First-principles data

Formula  Space group  Case  experiment  Method  Surface energy γ [J/m^2]
Nb3Mo  P4/mmm  (102) surface  -  r²SCAN  2.45
hexagonal MoN (molybdenum mononitride)  P6$_{3}$/mmc, #194  (10-10) surface  -  GGA-PBEsol  2.32
(110) triclinic Sr$_{3}$Mg$_{8}$Cr(PO$_{4}$)$_{8}$ surface  P-1, #2  -  -  r²SCAN  0.72
tetragonal W$_{2}$B (ditungsten boride)  I4/mcm, #140  (112) surface  -  r²SCAN  3.55
(10-1) monoclinic Hf$_{5}$NbN$_{6}$ surface  C2/m, #12  -  -  r²SCAN  1.61
(111) monoclinic V$_{5}$C$_{2}$ surface  C2/m, #12  -  -  r²SCAN  3.01
gray tin (tin)  -  (211) surface  Sn (phase not stated): mean surface energy 0.68 J/m² (at melting point)  r²SCAN+rVV10  0.87
(10-11) trigonal La$_{8}$Ti$_{7}$Sb$_{8}$SiO$_{48}$ surface  P312, #149  -  -  r²SCAN  0.99
(12-1) monoclinic LaSc$_{7}$In$_{8}$Se$_{16}$ surface  C2/m, #12  -  -  r²SCAN  0.35
Fe13Co3  P4/mmm  (112) surface  -  r²SCAN  2.75
(100) orthorhombic AgPS surface  Pnma, #62  -  -  r²SCAN+rVV10  0.42
(111) tetragonal ThMo$_{2}$Ge$_{2}$C surface  P4/mbm, #127  -  -  r²SCAN+rVV10  2.05